| crystal | space group | method | result |
|---|---|---|---|
| Sc₂Ni | I4/mmm | DFT (r2SCAN) | mass density 4.31 g/cc; cohesive energy of the solid 4.52 eV/atom; total DOS at the Fermi energy 0.834 per eV per atom |
| In6B | P-3m1 | DFT (r2SCAN) | cell volume per atom 23.7 Å³/atom |